First-principles data

U3B2C4 [Immm, orthorhombic] / r2SCAN / electrons per atom (filled shells, U 6d) 2.5 / electrons per atom (filled shells, U 5f) 2.7 / band centre from the Fermi level (filled shells, U 5f) -1.24 eV / electrons per atom (filled shells, B 2p) 2.2 / electrons per atom (filled shells, C 2p) 2.9 / band centre from the Fermi level (filled shells, C 2p) -3.25 eV
LaY6Sc2 [P-62m] / r2SCAN / net moment 0.51 μB per atom
SrRuGa4 [Pmma, orthorhombic] / r2SCAN / absorption of a small sphere in water (400 to 700 nm) 14 μm²/μm³ / absorption of a small sphere in water (700 to 1350 nm) 6.5 μm²/μm³
Ti3Ni4As4 [I-42m, tetragonal] / r2SCAN / bulk over shear modulus 1.94 / longitudinal sound speed 6.08 km/s / transverse sound speed 3.36 km/s / mean sound speed 3.75 km/s / Debye temperature 446 K / minimum lattice thermal conductivity 1.1 W/(m K)
Y2Ru5GeB2 [P4/mbm, tetragonal] / r2SCAN / resistivity times mean free path along worst axis 18.1 ×10⁻¹⁶ Ω m²
K2Pa(PO4)2 [P-3] / r2SCAN / electron mass (in the ab plane) 7.2 m_e
IrNb3Te6 [P6322, hexagonal] / r2SCAN / interband ε2 (3 eV) 14 / interband ε2 (5 eV) 11
Ba2PtSi [R3m] / r2SCAN+rVV10 / bulk modulus 19 GPa
RbSr2Ta3O10 [P4/mmm, tetragonal] / r2SCAN / electron density of states mass 0.88 m_e / effective density of conduction states at 300 K 2.1e+19 per cm³ / distance to the next conduction band 0.70 eV / hole mass 3.5 m_e / hole density of states mass 8.9 m_e / effective density of valence states at 300 K 6.6e+20 per cm³
BaHfOS2 [P4/mmm, tetragonal] / r2SCAN / electron density of states mass 0.47 m_e / effective density of conduction states at 300 K 8e+18 per cm³ / distance to the next conduction band 1.29 eV / hole mass 1.2 m_e / hole density of states mass 1.8 m_e / effective density of valence states at 300 K 6.1e+19 per cm³
SrPd3Zn9 [C2/m, monoclinic] / r2SCAN / mean Bader charge (Sr) 1.37 e / mean Bader charge (Pd) -0.72 e / mean Bader charge (Zn) 0.09 e
Ca2PtAu3Sn4 [P-4m2, tetragonal] / r2SCAN / volume 23.8 Å³ per atom